DFT results

Br2 Cl1 H1 Rb4 (P2/m) (uniaxial strain ε = -2% along [001]) was studied in HSE, where its calculated electronic band gap equals 4.50 eV.
Within HSE, rock-salt BaTe (Fm-3m) (+1.5% biaxial strain in the (001) plane, other dimensions held) is found to have a calculated electronic band gap of 2.39 eV.
Pt1 Se6 Sn1 Ti1 (P312) was studied in PBEsol+DMFT, where its calculated electronic band gap equals 0.34 eV.
Within HSE, Li2 O4 Si1 Sr1 (I-42m) is found to have a calculated electronic band gap of 6.95 eV.
Within GGA-PBEsol, HfNb2RuN4 (P3m1) is found to have a calculated electronic band gap of 0.00 eV.
Within mBEEF, Te2 Zr1 (Fd-3m) (with the lattice vectors of TiTe2) is found to have a calculated electronic band gap of 0.00 eV.
MgAlIn2 (I-4m2) (+1.5% biaxial strain in the (001) plane) was studied in LDA, where its calculated electronic band gap equals 0.00 eV.
Within HSE, Ag1 O2 Pd1 (Pmmm) (+2% isotropic strain within the (001) plane) is found to have a calculated electronic band gap of 0.00 eV.
HfWIn4 (F-43m) was studied in HSE03, where its calculated electronic band gap equals 0.00 eV.
Within HSEsol+SOC, Ge4 Hf1 Ta4 Ti2 Zr1 (Amm2) is found to have a calculated electronic band gap of 0.00 eV.
Within HISS, Cd1 Ge2 I6 (C2/m) is found to have a calculated electronic band gap of 3.05 eV.
YCuPdIn (F-43m) was studied in LDA, where its calculated electronic band gap equals 0.00 eV.
Au1 K1 O2 (C2/m) was studied in r²SCAN0, where its calculated electronic band gap equals 4.01 eV.
Within GGA-PBEsol, Ca4N2ClI (P-6m2) (-3% uniaxial strain along [11-20]) is found to have a calculated electronic band gap of 1.98 eV.
Within GGA-PBEsol, Ni1 P1 Sr2 (Amm2) (with the lattice vectors of Ca2NiP) is found to have a calculated electronic band gap of 0.00 eV.
ordered Ta0.5Nb0.5N (Pmm2) was studied in r²SCAN+SOC, where its calculated electronic band gap equals 0.49 eV.
ordered Cd0.75Hg0.25S (P3m1) was studied in HSE, where its calculated electronic band gap equals 1.54 eV.
Within DD-r²SCANH, Al3 N8 Sc4 Y1 (R3m) is found to have a calculated electronic band gap of 1.38 eV.
Within HSE03, Se (C2/m) is found to have a calculated electronic band gap of 0.00 eV. Experimentally, Se (P3121) has a band gap of 1.89 eV (300 K).
Within HISS, YAlO3 perovskite is found to have a calculated electronic band gap of 8.30 eV.
Cr1 Hf2 In1 (Cmmm) was studied in GGA-PBEsol, where its calculated electronic band gap equals 0.00 eV.
Within HSE, Ba2CN2Br2 (C2/m) (-1.5% biaxial strain in the (001) plane, other dimensions held) is found to have a calculated electronic band gap of 5.11 eV.
Sc5Nb2O12 (C2/m) (-1% biaxial strain in the (100) plane) was studied in HSE, where its calculated electronic band gap equals 0.00 eV.
Au2 Bi1 Ge2 Sb1 (Pm) was studied in HSEsol (remark: doubtful: it relaxed to a cell whose proportions differ from the given one's by over 8%), where its calculated electronic band gap equals 0.00 eV.